Computed values

Calculations on Y-doped anatase TiO2 with 1 Y on the Ti sublattice and 1 Li at interstitial sites per 16 f.u. (lowest arrangement found, stress-free, space group P1) with DD-PBE0 on r2SCAN+rVV10 geometries (remark: not checked against measurements) yield a calculated bandgap of 3.49 eV.
With HSE06 on r2SCAN+rVV10 geometries, we obtain for a vdW heterojunction of 1L MgBr2 on 1L SnSe2 with antiparallel AbC-AcB stacking order (sites lettered from the bottom, anions in capitals, strained to a common lattice) (remark: not checked against measurements) a calculated bandgap of 1.49 eV.
With HSE06 on r2SCAN+rVV10 geometries, we obtain for polar orthorhombic (Pca21) HfO2 with Sc on 3.12% of the cation sites and V on 3.12% of the cation sites (stress-free, one quasi-random Hf30ScVO64 cell, uniform polarization reversal with oxygen crossing the cation planes, through Pbcm) a calculated bandgap (at the transition state) of 3.06 eV.
Calculations on layered hexagonal (held flat) AlN with Zn on 4.17% of the cation sites and Ge on 4.17% of the cation sites (stress-free, one quasi-random Al44Zn2Ge2N48 cell) with DFT-LDA (remark: the same calculation in HSE06 missed its lab check) yield a calculated bandgap (counting any defect levels) of 2.82 eV.
With hybrid DFT (HSE06), we obtain for polar orthorhombic (Pca21) HfO2 with Al on 6.25% of the cation sites and H on 3.12% of the anion sites (stress-free, one quasi-random Hf30Al2O62H2 cell) (remark: not checked against measurements) a calculated bandgap (counting any defect levels) of 5.83 eV.
With HSE06 on r2SCAN+rVV10 geometries, we obtain for wurtzite ZnO doped with La (8.33% of cation sites), charge-compensated by cation vacancies (4.17% of cation sites) (stress-free, one quasi-random Zn42La4O48 cell) (remark: this method missed its lab check) a calculated bandgap (counting any defect levels) of 2.88 eV.
Calculations on monoclinic (P21/c) HfO2 with S on 1.56% of the anion sites (stress-free, Hf32O63S cell) with r2SCAN+rVV10 (remark: not checked against measurements) yield a calculated bandgap (counting any defect levels) of 3.88 eV.
With rev-vdW-DF2 with spin-orbit coupling, we obtain for a bilayer of H-WSeTe (Se-W-Te from the bottom) in AbA CbC stacking (sites lettered from the bottom, anions in capitals) (remark: not checked against measurements) a calculated bandgap of 0.56 eV.
Calculations on wurtzite Zn0.67Mg0.33O with Al on 12.5% of the cation sites and compensating vacancies on 6.25% of the cation sites (stress-free, one quasi-random Zn23Mg16Al6O48 cell) with HSE06 on r2SCAN+rVV10 geometries (remark: this method missed its lab check) yield a calculated bandgap (counting any defect levels) of 3.17 eV.
Calculations on polar orthorhombic (Pca21) ZrO2 with Sc on 6.25% of the cation sites, compensating vacancies on 1.56% of the O sites and uncompensated vacancies on 3.12% of the O sites (stress-free, one quasi-random Zr30Sc2O61 cell, uniform polarization reversal with oxygen crossing the cation planes, through Pbcm) with HSE06 on r2SCAN+rVV10 geometries yield a calculated bandgap (at the transition state) of 1.60 eV.
Calculations on perovskite-structured LaLuO3 ((111) film at +2% biaxial strain, space group P21/c) with DD-PBE0 on r2SCAN+rVV10 geometries (remark: not checked against measurements; 4f levels left out) yield a calculated bandgap of 6.94 eV.
Calculations on wz-AlN:Mg,Hf with 16.7% Mg and 16.7% Hf as percentages of all cation sites ((0001) film at -3% biaxial strain, one quasi-random Al32Mg8Hf8N48 cell, uniform polarization reversal through the layered hexagonal structure) with HSE06 on r2SCAN+rVV10 geometries yield a calculated bandgap (at the transition state) of 2.23 eV.
Calculations on La/Na-substituted CaTiO3 in the perovskite structure (1 Ca-site La and 1 Ca-site Na per 8 f.u.) (lowest arrangement found, stress-free, space group Pm) with DD-PBE0 on r2SCAN+rVV10 geometries (remark: not checked against measurements) yield a calculated bandgap of 3.90 eV.
With DFT (r2SCAN), we obtain for h-BN-like AlN with 6.25% Hf and 2.08% compensating vacancies on the cation sublattice, constrained to be planar (clamped to the wurtzite phase's (0001) plane at +1% biaxial strain, one quasi-random Al44Hf3N48 cell) (remark: the same calculation in HSE06 missed its lab check) a calculated bandgap (counting any defect levels) of 3.21 eV.
With r2SCAN+rVV10, we obtain for monoclinic (P21/c) ZrO2 with Sc on 3.12% of the cation sites and H on 1.56% of the anion sites (stress-free, one quasi-random Zr31ScO63H cell) (remark: not checked against measurements) a calculated bandgap (counting any defect levels) of 4.18 eV.
Calculations on HfO2:La (Pca2₁, 6.25% cation-site substitution, 1.56% of O sites vacant for charge balance) (clamped to the polar phase's (001) plane at +1% biaxial strain, in its own lowest orientation, one quasi-random Hf30La2O63 cell) with DFT-LDA (remark: not checked against measurements) yield a calculated bandgap (counting any defect levels) of 3.50 eV.